Calculated properties

r²SCAN gives CuScSe2 (space group P63mc) a cell volume per atom of 20.9 Å^3/atom.